DFT results

1. NbTeS4 (P-1): vdW-DF3-opt2 E_form -0.56 eV/atom
2. Tl4PbTe3 (I4/mcm, no. 140): r2SCAN+rVV10 compression modulus 33 GPa